Al0.67Sc0.33N:Mg,Hf (4.17 and 4.17 cat%, respectively), layered hexagonal structure with the layers fixed flat, no applied stress, one SQS realization with cell contents Al28Sc16Hf2Mg2N48 by PBEsol (remark: not checked against measurements) → lattice constant a 3.464 Å, lattice constant c 4.302 Å